Calculations on Ag/Zr(0001) (single adatom, B step, triangular microfacet) with PBEsol yield an E(step foot) − E(terrace) of -0.324 eV.

With RPBE, we obtain for a single Bi adatom at a close-packed step of Ir(100) an E(step foot) − E(terrace) of 0.141 eV.

With PBEsol, we obtain for a single Sb adatom at an A step (with a square microfacet) of Pt(111) an E(step foot) − E(terrace) of -0.806 eV.

Calculations on a single Pt adatom at an A step (with a square microfacet) of Rh(111) with PBEsol yield an E(step foot) − E(terrace) of -1.234 eV.

With PBEsol, we obtain for a single In adatom at an A step (with a square microfacet) of Cu(111) an E(step foot) − E(terrace) of -0.592 eV.

Calculations on a single Fe adatom at an A step (with a square microfacet) of Re(0001) with PBEsol yield an E(step foot) − E(terrace) of -0.949 eV.